[rev-vdW-DF2] (101)-oriented alpha-cristobalite SiO₂ with 4.9 Q3 Si-OH surface sites per nm², band of the O-H stretch of OH bonded to Hf (the highest in wavenumber of 3 such; one mode per cell) at the reacting site before the step Hf-O-H* + SiH(NMe2)3 → Hf-O-SiH(NMe2)2* + HNMe2 (earlier: HfCl4 binds at O-H and loses Cl as HCl, then H2O replaces the grafted group's Cl with OH, releasing HCl (three times)), 1.6 nm² cell (remark: such values missed their lab check in r2SCAN+rVV10): harmonic vibrational frequency = 3804 cm⁻¹